Q: What does DFT (PBEsol) give for Fe7Co [R-3m]?
A: The resistivity at 300 K (a) is 9.6 μΩ cm and the resistivity at 300 K (c) is 10 μΩ cm.

Q: What does PBEsol + spin-orbit coupling give for Ca2PdPt2 [Immm]?
A: The resistivity at 300 K (a) is 15 μΩ cm, the resistivity at 300 K (b) is 15 μΩ cm and the resistivity at 300 K (c) is 23 μΩ cm.

Q: What does DFT (PBEsol) give for Co4Al3Si [P4/mmm]?
A: The resistivity at 300 K (a) is 6.9 μΩ cm and the resistivity at 300 K (c) is 7.2 μΩ cm.

Q: What does r2SCAN meta-GGA give for ZrIrSi [Pnma]?
A: The resistivity at 300 K (a) is 130 μΩ cm, the resistivity at 300 K (b) is 100 μΩ cm and the resistivity at 300 K (c) is 75 μΩ cm.

Q: What does r2SCAN meta-GGA give for YRhGe [Pnma]?
A: The resistivity at 300 K (a) is 76 μΩ cm, the resistivity at 300 K (b) is 36 μΩ cm and the resistivity at 300 K (c) is 52 μΩ cm.

Task: estimate the DFT (PBEsol) result for CoPd2 [I4/mmm].
Answer: resistivity at 300 K (a) 3.0 μΩ cm and resistivity at 300 K (c) 3.4 μΩ cm

Q: What does r2SCAN meta-GGA give for Pt5TlSi [P4/mmm]?
A: The resistivity at 300 K (a) is 16 μΩ cm and the resistivity at 300 K (c) is 24 μΩ cm.

Q: What does r2SCAN meta-GGA give for LaPdSb2 [P4/nmm]?
A: The resistivity at 300 K (a) is 70 μΩ cm and the resistivity at 300 K (c) is 410 μΩ cm.